Simulation summary

crystal & case & functional & remark & result \\
\hline
O-site Cl in amorphous In-Ga mixed oxide ([In]:[Ga] = 1:2) & O site, first-shell Ga at 1.88, 1.94, 2.03 and 2.07 Å in the undefected cell & r2SCAN & a learned potential made the glass; not checked against measurements; one site in one model; one of its charges may have a lower form; includes a lasting rearrangement of the glass & transition level ε(+/−) measured down from the CBM -0.87 eV \\
interstitial H in amorphous In-Ti oxide (In:Ti = 5:1) & mean over sites & r2SCAN & a learned potential made the glass; not checked against measurements; the RPA puts such levels lower in energy; single trapped electrons weren't searched, and may be lower in hybrids; some of its traps are shallow in r2SCAN, and may ionise in a larger cell & transition level ε(+/−) measured down from the CBM -0.72 eV; E$_{CBM}$ − ε(+1/-1), with any energy-lowering hop made in each charge state -0.73 eV \\